DFT results

Formula & System & Method & Remark & Result \\
\hline
Cl at the Σ5 (001) twist grain boundary in bcc Mo & one solute atom per 0.99 nm² & RPBE & only its sign in r2SCAN was checked against measurements & effect of solute on work of separation, per solute atom, Rice-Wang (positive = cohesion-enhancing, negative = embrittling), ground-state solute site on either fracture surface -4.44 eV \\
clean Ru(0001) surface & HfI4 adsorbed on a full inhibitor layer of butanethiol (bound by BuSH → C4H9S* + ½ H2; 5.7 per nm²), less one molecule per cell,, lateral cell area: 1.57 nm² & optB88-vdW//r2SCAN+rVV10 & not checked against measurements; it binds more strongly between the inhibitors & molecular adsorption energy (negative if bound) -0.97 eV \\